Computed values

With DFT (PBEsol), we obtain for SnSiC2 [P-4m2] (remark: doubtful: it includes the strain energy of another functional's geometry) an energy of mixing ΔE_mix (reference states: SiC and SnC, both in space group F-43m) of 101.6 meV atom⁻¹.